Simulation summary

[r2SCAN+SOC] YSn3N4 [P63/mmc]: mean atomic volume = 15 Å^3/atom
[PBEsol] ordered Mg0.5Zn0.5Sc2Se4 [F-43m], +0.5% isotropic strain within the (001) plane: E(ε) − E(0) = 0.209 meV atom⁻¹, average of the two in-plane principal stresses (tension taken as positive) = 0.336 GPa
[PBEsol] zirconium silicon sulfide [P4/nmm], -3% isotropic strain within the (110) plane: lowest zone-center optical phonon frequency (negative if imaginary) = 136.2 cm^-1
[BEEF-vdW] LaCoIn6 [P4/mmm]: E_form = -0.1 eV per atom